Calculated properties

| Compound | Space group | Method | Theoretical VBM–CBM gap [eV] |
|---|---|---|---|
| scandium orthotantalate (ScTaO₄) | I-4m2 | HSE06 | 4.26 |
| Mg2Pt5Ge | Pbam | r2SCAN | 0.00 |